Relaxed structures from a DFT study of interstitial H near the interface of amorphous Al2O3 on ZnO(11-20)

They can include metastable forms and reference structures, such as a clean host or a free molecule. Learned potentials proposed many of the starting structures, and made any amorphous part.

A periodic cell (Al50HO139Zn64, charge -1), relaxed in r2SCAN:
254
Lattice="11.2082 0 0 0 10.4233 0 0 0 24.4161" pbc="T T T"
Zn 7.512 2.694 0.266
O 3.936 7.162 0.548
O 9.649 1.719 0.616
Zn 3.816 5.162 0.639
O 7.55 10.058 0.599
Zn 9.543 10.191 0.593
O 7.526 4.608 0.717
Zn 1.85 2.613 0.798
O 1.861 4.624 0.785
Zn 1.991 7.933 0.782
Zn 7.636 7.94 0.836
O 1.982 9.832 0.817
Zn 3.733 0.075 0.946
O 3.769 2.079 0.865
Zn 9.283 5.245 0.934
O 9.464 7.278 0.865
O 6.713 2.102 2.191
Zn 10.338 2.543 2.247
Zn 6.723 0.149 2.301
O 4.72 4.67 2.309
Zn 6.622 5.233 2.258
Zn 4.822 7.83 2.27
O 10.378 9.784 2.347
Zn 1.021 0.003 2.362
O 1.027 1.987 2.409
Zn 4.876 2.707 2.398
O 10.402 4.539 2.365
O 1.129 7.202 2.448
O 6.676 7.227 2.374
Zn 10.485 7.832 2.435
O 4.872 9.818 2.351
Zn 1.024 5.251 2.485
Zn 7.606 2.659 3.849
O 9.461 1.995 3.915
O 7.575 4.631 3.915
O 3.912 7.244 3.923
O 7.607 9.829 3.901
Zn 3.903 0.021 3.966
Zn 9.473 0.022 3.954
O 3.906 2.003 3.954
Zn 2.032 2.61 3.976
O 2.025 4.587 4.01
Zn 9.445 5.209 3.971
Zn 3.868 5.27 3.97
O 9.481 7.187 3.999
Zn 7.62 7.848 3.977
Zn 2.05 7.878 4.034
O 2.03 9.844 3.985
Zn 6.71 0.029 5.546
O 6.71 2.007 5.503
Zn 10.435 2.615 5.507
O 10.439 4.59 5.542
Zn 6.682 5.247 5.539
Zn 1.086 0.02 5.599
O 1.093 1.994 5.586
Zn 4.85 2.64 5.564
O 4.817 4.617 5.564
Zn 1.086 5.231 5.621
O 1.104 7.209 5.626
O 6.703 7.221 5.601
Zn 4.841 7.846 5.565
Zn 10.441 7.834 5.587
O 4.845 9.819 5.563
O 10.431 9.809 5.557
O 9.515 1.97 7.121
Zn 7.657 2.611 7.128
O 7.646 4.589 7.117
O 7.649 9.803 7.146
Zn 3.91 0.017 7.18
O 3.926 1.996 7.172
Zn 2.06 2.628 7.176
O 2.046 4.599 7.204
Zn 3.904 5.23 7.207
Zn 9.508 5.219 7.159
O 3.917 7.207 7.184
O 9.513 7.195 7.194
Zn 2.049 7.83 7.243
Zn 7.648 7.832 7.223
O 2.047 9.805 7.188
Zn 9.513 10.42 7.202
Zn 10.471 2.581 8.712
O 10.477 4.553 8.72
Zn 6.715 5.22 8.729
Zn 1.121 0.008 8.82
O 1.144 1.988 8.795
O 6.773 1.964 8.763
Zn 4.922 2.613 8.763
O 4.859 4.588 8.799
Zn 4.864 7.828 8.804
Zn 10.479 7.833 8.789
O 4.87 9.799 8.761
O 10.469 9.802 8.802
Zn 6.743 10.41 8.799
Zn 1.123 5.198 8.855
O 1.132 7.183 8.865
O 6.729 7.192 8.851
O 9.574 1.877 10.332
Zn 2.193 2.631 10.331
O 7.669 4.538 10.268
Zn 9.508 5.215 10.318
Zn 3.929 0.001 10.38
O 4.036 1.984 10.382
Zn 7.712 2.562 10.399
O 2.125 4.598 10.414
O 3.981 7.165 10.424
O 9.527 7.19 10.363
O 7.693 9.737 10.356
O 2.075 9.765 10.377
Zn 3.994 5.185 10.478
Zn 2.115 7.802 10.456
Zn 7.662 7.774 10.499
Zn 9.573 10.298 10.517
Zn 10.71 2.629 11.677
O 10.653 4.678 11.776
O 1.313 1.838 11.936
O 4.933 9.741 11.917
O 6.769 1.81 12.024
Zn 6.861 5.085 12.011
Zn 4.914 2.568 12.082
O 4.951 4.576 12.135
Zn 10.466 7.561 12.061
Zn 4.912 7.751 12.078
O 10.536 9.589 12.102
Zn 6.832 10.215 12.102
Zn 1.181 10.261 12.117
Zn 1.264 5.212 12.186
O 1.256 7.244 12.217
O 6.755 7.058 12.254
O 8.085 3.994 12.972
H 10.301 2.936 13.134
O 2.553 4.159 13.236
O 9.22 6.414 13.153
O 8.091 9.201 13.162
O 2.655 9.476 13.221
O 3.722 1.62 13.329
Al 2.156 2.437 13.416
Al 7.76 2.35 13.44
O 3.777 6.826 13.404
Al 9.75 4.71 13.462
Al 4.173 10.344 13.503
O 9.073 1.219 13.645
Al 7.926 7.515 13.603
Al 2.314 7.81 13.587
Al 4 5.063 13.698
Al 9.653 9.916 13.783
O 0.309 5.486 14.304
O 5.556 9.951 14.445
O 11.171 0.259 14.499
O 0.845 2.771 14.514
Al 10.457 1.999 14.639
O 10.02 8.309 14.641
O 6.813 1.922 14.868
O 4.914 4.102 14.865
O 9.522 3.747 14.994
Al 11.165 7.018 15.099
O 1.391 8.108 15.095
Al 6.824 0.17 15.411
Al 1.324 4.284 15.421
O 7.619 7.394 15.38
O 2.865 5.524 15.585
Al 1.028 9.88 15.669
O 8.558 10.041 15.732
O 2.469 0.356 15.85
Al 6.171 3.168 15.957
Al 9.075 8.15 16.223
O 2.432 3.111 16.32
Al 3.838 4.11 16.335
O 6.83 4.855 16.265
O 10.123 1.872 16.45
Al 6.435 6.573 16.434
O 5.028 7.661 16.384
O 10.322 6.821 16.617
Al 9.883 3.615 16.697
O 0.224 4.455 16.822
Al 3.145 1.527 16.995
O 4.724 2.609 16.951
Al 3.457 6.704 16.979
O 6.326 0.02 17.093
Al 9.533 0.35 17.068
O 11.05 9.755 17.135
O 7.299 2.74 17.363
O 4.469 5.314 17.562
O 1.728 6.689 17.687
Al 5 9.097 17.665
Al 7.375 4.572 17.945
Al 0.117 5.9 17.947
O 8.889 8.673 17.939
O 3.966 0.067 17.975
O 9.149 4.42 18.141
O 7.149 6.521 18.085
Al 7.001 1.243 18.22
O 3.775 7.905 18.389
O 8.684 0.763 18.581
O 2.133 1.544 18.591
Al 10.862 8.964 18.775
Al 7.595 8.007 18.938
O 2.762 4.105 19.039
Al 4.474 4.468 19.122
Al 2.232 7.601 19.105
Al 2.758 0.027 19.233
Al 1.304 3.017 19.182
O 10.722 7.217 19.171
O 6.135 9.021 19.172
O 6.23 4.119 19.272
O 1.488 9.186 19.252
O 10.839 2.336 19.368
O 0.343 4.701 19.364
Al 9.946 3.912 19.717
O 6.282 1.421 19.929
Al 9.66 1.231 20.098
O 10.305 9.903 20.211
O 8.625 2.743 20.334
Al 5.689 10.201 20.44
Al 6.95 3.085 20.54
O 2.159 6.623 20.502
O 8.153 7.658 20.567
Al 2.327 4.783 20.743
Al 9.813 6.893 20.66
O 3.885 10.217 20.695
O 4.193 4.716 20.875
O 9.471 5.176 20.933
O 1.659 3.057 20.982
O 6.875 4.336 21.839
O 11.014 7.594 21.803
O 6.619 9.618 21.846
Al 10.849 9.891 21.949
O 1.364 0.108 22.044
O 10.14 1.153 21.993
Al 7.103 7.75 22.149
Al 1.61 1.914 22.247
Al 5.3 5.055 22.167
O 5.46 6.813 22.193
Al 1.598 7.09 22.152
O 1.85 5.287 22.432
Al 3.126 10.076 22.361
Al 8.635 4.902 22.518
O 2.926 8.242 22.581
O 3.281 1.545 22.741
O 8.453 6.736 22.85
O 8.781 3.274 23.152
Al 10.113 2.233 23.399
Al 4.576 7.904 23.434
O 10.127 9.2 23.444
O 6.109 1.557 23.635
O 0.667 2.677 23.57
O 4.631 4.149 23.559
O 10.308 5.298 23.624
Al 10.202 7.342 23.57
O 4.507 9.79 23.603
Al 6.349 10.147 23.607
Al 4.536 2.372 23.685
Al 0.847 5.131 23.826
O 6.386 8.238 23.836
O 0.855 7.005 23.953

A periodic cell (Al50HO139Zn64, net moment 1 μB), relaxed in r2SCAN:
254
Lattice="11.2082 0 0 0 10.4233 0 0 0 24.4161" pbc="T T T"
Zn 7.505 2.799 0.236
O 3.942 7.232 0.497
O 9.774 1.783 0.563
Zn 3.841 5.233 0.582
O 7.585 10.121 0.564
Zn 9.588 10.259 0.577
Zn 1.872 2.69 0.75
O 1.876 4.679 0.678
O 7.578 4.718 0.666
Zn 1.981 7.963 0.722
O 3.795 2.162 0.837
O 9.5 7.351 0.825
Zn 7.652 7.987 0.777
O 2.01 9.87 0.78
Zn 3.747 0.152 0.948
Zn 9.353 5.319 0.948
O 6.752 2.14 2.165
O 4.751 4.702 2.25
Zn 6.66 5.267 2.24
Zn 4.839 7.857 2.238
Zn 1.054 0.016 2.342
Zn 6.759 0.176 2.288
Zn 10.375 2.557 2.251
O 6.704 7.264 2.329
O 4.899 9.85 2.325
O 10.403 9.815 2.339
O 1.075 2.009 2.351
Zn 4.904 2.733 2.388
O 10.435 4.556 2.365
Zn 1.069 5.266 2.416
O 1.145 7.221 2.404
Zn 10.499 7.859 2.433
Zn 7.637 2.646 3.847
O 3.933 1.986 3.93
O 9.497 1.981 3.915
O 7.605 4.622 3.896
Zn 3.898 5.25 3.938
O 3.938 7.229 3.893
O 7.633 9.815 3.88
Zn 9.504 0.001 3.969
Zn 2.052 2.589 3.961
O 2.045 4.573 3.965
Zn 9.486 5.185 3.996
O 9.511 7.168 3.996
Zn 2.065 7.847 4.016
Zn 7.642 7.826 3.958
O 2.05 9.821 3.971
Zn 3.928 10.421 3.961
O 6.735 1.953 5.494
Zn 10.453 2.551 5.541
O 4.839 4.561 5.536
Zn 6.715 5.183 5.545
Zn 6.733 10.392 5.536
O 1.119 1.937 5.573
Zn 4.865 2.578 5.562
O 10.457 4.532 5.581
Zn 1.117 5.164 5.604
O 1.135 7.146 5.62
O 6.731 7.162 5.585
Zn 4.862 7.782 5.554
Zn 10.465 7.765 5.611
O 10.452 9.747 5.573
O 4.864 9.761 5.558
Zn 1.113 10.378 5.604
Zn 7.674 2.512 7.133
O 7.665 4.494 7.134
O 7.673 9.706 7.132
O 3.933 1.898 7.161
O 9.541 1.876 7.165
Zn 2.06 2.516 7.202
O 2.059 4.498 7.206
Zn 3.925 5.13 7.189
Zn 9.539 5.104 7.23
O 3.945 7.11 7.178
O 9.548 7.087 7.228
Zn 7.678 7.728 7.218
O 2.054 9.706 7.206
Zn 3.921 10.338 7.185
Zn 9.544 10.316 7.236
Zn 2.068 7.725 7.264
O 1.155 1.837 8.826
O 6.754 1.842 8.76
Zn 10.488 2.441 8.789
Zn 4.89 2.48 8.778
O 10.488 4.424 8.826
O 4.869 4.461 8.796
Zn 6.741 5.085 8.762
Zn 4.896 7.691 8.805
Zn 10.504 7.657 8.847
O 10.474 9.636 8.847
O 4.87 9.669 8.779
Zn 6.745 10.281 8.768
Zn 1.147 5.066 8.862
O 1.175 7.05 8.906
O 6.773 7.063 8.861
Zn 1.133 10.271 8.859
O 7.705 4.395 10.318
O 7.7 9.594 10.33
O 9.56 1.723 10.385
O 3.986 1.811 10.388
Zn 2.116 2.443 10.433
Zn 7.714 2.418 10.364
Zn 3.945 5.03 10.441
O 4.026 7.01 10.434
O 2.059 9.586 10.44
Zn 3.909 10.241 10.399
O 2.071 4.428 10.47
Zn 9.587 4.953 10.5
O 9.591 6.953 10.469
Zn 7.721 7.63 10.498
Zn 9.581 10.148 10.549
Zn 2.144 7.61 10.551
Zn 10.563 2.222 11.974
Zn 6.858 5.004 11.995
Zn 10.586 7.529 12.04
O 4.939 9.591 11.974
Zn 6.806 10.164 12.009
O 1.232 1.644 12.058
O 6.806 1.764 12.066
Zn 4.887 2.346 12.064
O 10.552 4.207 12.092
O 4.988 4.355 12.057
Zn 4.941 7.583 12.101
Zn 1.189 4.984 12.247
O 10.498 9.488 12.208
Zn 1.196 10.048 12.208
O 1.279 6.993 12.293
O 6.861 6.962 12.276
O 8.01 9.215 13.143
O 8.063 4.085 13.158
O 3.665 1.442 13.327
O 2.548 3.977 13.258
O 3.781 6.569 13.336
O 2.658 9.231 13.279
O 9.296 1.479 13.413
O 9.428 6.443 13.437
Al 2.122 2.28 13.526
Al 7.756 2.408 13.465
Al 4.06 4.836 13.54
Al 4.128 10.175 13.532
Al 9.731 4.632 13.704
Al 7.949 7.531 13.677
Al 2.345 7.579 13.814
Al 9.45 9.912 13.947
O 0.164 5.266 14.441
O 0.679 2.652 14.476
O 10.992 0.127 14.616
O 5.462 10.03 14.595
Al 10.393 1.822 14.919
O 6.736 2.111 14.87
O 4.9 4.172 14.925
Al 10.732 6.877 14.907
O 0.944 7.939 14.914
O 9.586 8.321 14.926
O 9.528 3.512 15.149
O 7.327 7.247 15.319
H 3.29 7.73 15.388
O 8.439 0.08 15.509
Al 6.705 0.402 15.456
Al 1.177 4.116 15.489
O 2.531 5.307 15.734
Al 0.754 9.576 15.71
O 2.22 0.012 15.864
O 2.632 2.803 16.009
Al 6.257 3.389 16.025
O 6.964 4.96 16.319
Al 3.76 4.139 16.352
Al 8.74 7.656 16.401
Al 6.152 6.521 16.545
O 10.114 6.517 16.561
O 5.48 8.186 16.561
O 10.169 1.654 16.689
Al 3.059 6.777 16.692
Al 2.706 1.28 16.898
Al 9.742 3.352 16.946
Al 9.336 0.087 17.122
O 0.288 4.1 17.071
O 6.269 0.427 17.16
O 4.552 5.743 17.232
O 10.949 9.582 17.236
O 7.675 2.906 17.348
O 4.97 3.217 17.339
O 8.499 8.883 17.627
O 1.543 6.84 17.703
Al 5.014 9.498 17.674
O 3.732 8.117 17.949
O 3.862 0.354 17.977
Al 7.579 4.797 17.978
Al 11.175 5.886 17.98
O 7.306 6.677 17.996
O 9.328 4.624 18.248
Al 7.1 1.515 18.296
O 1.845 1.561 18.454
O 2.809 4.234 18.626
O 8.64 0.752 18.695
Al 4.612 4.383 18.797
Al 1.235 3.194 18.909
Al 7.466 8.221 18.895
Al 11.105 9.023 18.905
Al 2.4 7.706 18.997
O 10.521 7.339 19.103
O 6.407 4.357 19.232
O 6.026 9.249 19.194
Al 2.716 0.271 19.322
O 1.64 9.259 19.32
O 10.808 2.511 19.384
O 0.446 4.87 19.493
O 6.269 1.666 19.947
Al 9.996 4.049 19.854
Al 9.677 1.333 20.099
O 10.406 10.011 20.197
O 8.636 2.866 20.34
O 2.344 6.751 20.398
Al 5.702 0.02 20.488
Al 2.342 4.881 20.49
O 8.062 7.83 20.5
Al 6.987 3.302 20.556
O 4.236 4.716 20.595
O 3.893 0.015 20.698
O 1.855 3.091 20.704
Al 9.711 7.047 20.676
O 9.438 5.317 20.966
O 11.047 7.69 21.715
O 6.626 9.776 21.843
O 6.856 4.509 21.855
Al 10.898 10.013 21.949
O 1.386 0.29 21.967
O 10.12 1.239 21.969
Al 5.215 5.166 21.996
Al 1.633 7.155 22.047
Al 1.673 2.114 22.102
O 5.407 6.931 22.103
Al 7.066 7.874 22.109
O 1.819 5.334 22.223
Al 3.116 10.213 22.371
O 2.913 8.37 22.521
Al 8.614 5.035 22.572
O 3.275 1.68 22.735
O 8.486 6.911 22.77
O 8.767 3.363 23.122
Al 10.125 2.349 23.348
O 0.673 2.931 23.386
O 4.573 4.263 23.424
Al 4.555 8.004 23.389
O 10.234 9.281 23.437
Al 10.274 7.421 23.536
O 6.113 1.664 23.628
O 10.299 5.391 23.582
O 4.506 9.896 23.581
Al 6.354 10.251 23.608
Al 4.546 2.493 23.655
Al 0.858 5.091 23.659
O 0.912 7.017 23.846
O 6.37 8.319 23.792

A periodic cell (Al50HO139Zn64, charge +1), relaxed in r2SCAN:
254
Lattice="11.2082 0 0 0 10.4233 0 0 0 24.4161" pbc="T T T"
Zn 7.452 2.822 0.216
O 3.916 7.238 0.498
O 7.564 10.145 0.526
O 9.822 1.789 0.579
O 7.559 4.784 0.557
Zn 3.804 5.238 0.573
Zn 9.572 10.28 0.593
O 1.848 4.656 0.697
Zn 1.959 7.968 0.734
O 3.786 2.154 0.829
Zn 1.871 2.68 0.77
O 9.463 7.359 0.83
Zn 7.625 8.024 0.764
O 1.989 9.876 0.77
Zn 3.731 0.145 0.944
Zn 9.334 5.331 0.984
O 6.756 2.168 2.124
O 4.75 4.708 2.224
Zn 6.654 5.285 2.177
Zn 4.826 7.865 2.23
Zn 1.044 0.016 2.342
Zn 6.751 0.194 2.259
Zn 10.383 2.563 2.269
O 6.691 7.277 2.309
O 10.393 9.817 2.345
O 4.897 9.859 2.312
O 1.078 2.006 2.372
Zn 4.897 2.741 2.371
O 10.422 4.562 2.376
Zn 1.058 5.27 2.428
O 1.126 7.223 2.41
Zn 10.481 7.865 2.432
Zn 7.639 2.657 3.821
O 7.597 4.633 3.843
O 3.943 1.991 3.918
O 9.495 1.988 3.926
Zn 3.902 5.253 3.916
O 3.931 7.232 3.885
Zn 7.632 7.838 3.934
O 7.627 9.829 3.851
Zn 3.93 0.002 3.952
Zn 9.498 0.008 3.971
Zn 2.061 2.592 3.973
O 2.05 4.575 3.965
Zn 9.476 5.194 4.006
O 9.497 7.174 3.996
Zn 2.061 7.852 4.009
O 2.053 9.825 3.966
O 6.747 1.961 5.473
Zn 4.876 2.583 5.545
Zn 10.465 2.554 5.543
O 4.849 4.566 5.514
Zn 6.723 5.187 5.506
Zn 4.862 7.787 5.539
O 4.871 9.764 5.547
Zn 6.738 10.4 5.512
O 1.131 1.944 5.593
O 10.463 4.535 5.577
Zn 1.123 5.164 5.602
O 1.131 7.147 5.611
O 6.729 7.165 5.564
Zn 10.464 7.772 5.599
O 10.459 9.754 5.569
Zn 1.119 10.386 5.598
O 3.95 1.901 7.148
Zn 7.695 2.518 7.105
O 7.678 4.5 7.101
O 7.684 9.711 7.109
O 9.562 1.883 7.178
Zn 2.078 2.52 7.221
O 2.074 4.502 7.205
Zn 3.936 5.138 7.157
Zn 9.551 5.11 7.222
O 3.949 7.118 7.173
O 9.546 7.092 7.221
Zn 2.073 7.735 7.233
Zn 7.678 7.733 7.185
O 2.067 9.715 7.202
Zn 3.936 10.343 7.171
Zn 9.556 10.322 7.228
O 6.783 1.85 8.745
Zn 4.916 2.491 8.747
Zn 6.764 5.086 8.728
Zn 6.762 10.291 8.739
Zn 10.525 2.449 8.789
O 10.506 4.433 8.821
O 4.89 4.473 8.768
O 6.77 7.064 8.837
Zn 4.898 7.696 8.794
Zn 10.507 7.667 8.822
O 10.501 9.645 8.838
O 4.89 9.672 8.772
Zn 1.155 10.297 8.846
O 1.193 1.858 8.873
Zn 1.166 5.064 8.855
O 1.174 7.052 8.875
Zn 7.77 2.414 10.327
O 7.738 4.393 10.288
O 7.748 9.607 10.296
O 9.622 1.744 10.415
O 4.023 1.833 10.365
Zn 3.944 5.039 10.38
O 4.008 7.023 10.442
Zn 7.734 7.644 10.438
O 2.081 9.635 10.448
Zn 3.944 10.269 10.383
Zn 2.143 2.423 10.517
O 2.086 4.42 10.474
Zn 9.618 4.96 10.487
O 9.591 6.96 10.454
Zn 2.137 7.664 10.468
Zn 9.629 10.169 10.536
Zn 6.883 4.995 11.94
O 5.01 9.582 11.948
O 6.852 1.769 12.041
Zn 10.64 2.242 11.998
Zn 4.936 2.389 12.014
O 4.997 4.423 12.017
Zn 10.56 7.568 12.015
Zn 6.879 10.169 11.966
O 10.563 4.236 12.117
Zn 4.928 7.584 12.082
O 1.311 1.72 12.216
Zn 1.228 4.92 12.229
O 1.258 6.976 12.199
O 6.833 6.956 12.23
O 10.546 9.521 12.211
Zn 1.23 10.158 12.214
O 8.072 9.191 13.115
O 3.772 1.427 13.25
O 8.059 4.108 13.166
O 2.7 9.244 13.237
O 2.609 4.017 13.323
O 9.342 1.514 13.435
Al 7.786 2.414 13.44
O 9.426 6.499 13.449
Al 4.112 4.902 13.505
O 3.767 6.655 13.493
Al 4.191 10.169 13.468
Al 7.9 7.508 13.599
Al 2.239 7.603 13.598
Al 9.707 4.679 13.697
Al 2.303 2.303 13.792
Al 9.486 9.937 13.944
O 0.16 5.33 14.429
O 11.042 0.159 14.619
O 0.758 2.699 14.627
O 5.475 9.944 14.622
O 6.763 2.121 14.843
Al 10.447 1.847 14.936
O 5 4.215 14.856
Al 10.752 6.912 14.935
O 1.063 7.862 14.919
O 9.743 8.401 14.985
O 9.583 3.568 15.162
O 7.355 7.284 15.264
O 8.416 0.042 15.472
Al 6.691 0.434 15.489
Al 0.974 4.223 15.532
H 5.412 8.772 15.591
O 3.014 2.361 15.665
Al 0.681 9.493 15.725
O 2.523 5.034 15.949
O 2.217 10.186 15.917
Al 6.374 3.398 16.031
Al 3.841 3.838 16.137
O 7.023 4.995 16.297
Al 8.737 7.72 16.345
O 5.277 8.167 16.398
Al 6.121 6.54 16.471
O 10.048 6.51 16.555
O 10.108 1.648 16.675
Al 2.818 1.055 16.832
Al 9.645 3.325 16.973
Al 9.266 0.1 17.108
O 0.251 4.016 17.149
O 6.283 0.549 17.15
O 7.74 2.957 17.349
O 4.998 3.168 17.319
O 4.684 5.645 17.279
O 10.875 9.584 17.252
Al 2.921 6.039 17.414
O 8.463 8.891 17.622
O 1.316 6.753 17.788
Al 4.693 9.003 17.846
O 3.788 0.054 18.001
Al 7.575 4.897 17.989
O 7.208 6.727 17.967
Al 10.947 5.885 18.087
O 3.577 7.684 18.231
Al 7.083 1.556 18.295
O 1.998 1.67 18.344
O 9.326 4.682 18.291
O 2.8 4.535 18.581
O 8.611 0.759 18.699
Al 4.682 4.412 18.755
Al 1.149 3.212 18.866
Al 7.431 8.232 18.888
Al 10.92 9.039 18.929
Al 2.095 7.716 19.083
O 6.442 4.345 19.227
O 10.378 7.343 19.18
O 5.922 9.151 19.167
Al 2.636 0.287 19.332
O 1.477 9.323 19.314
O 10.785 2.463 19.405
O 0.377 4.837 19.54
O 6.228 1.667 19.937
Al 9.958 4.016 19.918
Al 9.62 1.312 20.131
O 8.601 2.842 20.346
O 10.279 9.99 20.257
Al 5.634 0.007 20.427
Al 2.32 4.903 20.537
O 2.184 6.751 20.466
O 7.972 7.818 20.495
O 1.891 3.091 20.62
Al 6.958 3.29 20.585
O 4.228 4.701 20.567
O 3.829 0.02 20.682
Al 9.596 7.031 20.802
O 9.377 5.278 21.015
O 10.996 7.669 21.763
O 6.559 9.778 21.796
O 1.351 0.318 21.919
O 6.815 4.502 21.872
O 10.091 1.249 21.987
Al 5.176 5.162 21.996
Al 10.863 10.029 21.98
Al 1.653 2.147 22.059
O 5.354 6.927 22.107
Al 1.572 7.139 22.123
Al 7.003 7.881 22.093
O 1.824 5.301 22.276
Al 3.071 10.223 22.371
O 2.855 8.379 22.54
Al 8.558 5.019 22.645
O 3.233 1.693 22.721
O 8.485 6.94 22.721
O 8.72 3.325 23.126
O 0.648 2.968 23.34
Al 10.109 2.356 23.363
O 4.529 4.263 23.416
Al 4.513 8.013 23.388
O 10.238 9.292 23.471
O 6.079 1.676 23.591
Al 4.511 2.495 23.64
O 10.256 5.373 23.607
Al 10.256 7.429 23.563
O 4.473 9.906 23.564
Al 6.321 10.267 23.569
Al 0.816 5.036 23.679
O 6.342 8.334 23.77
O 0.878 6.987 23.886
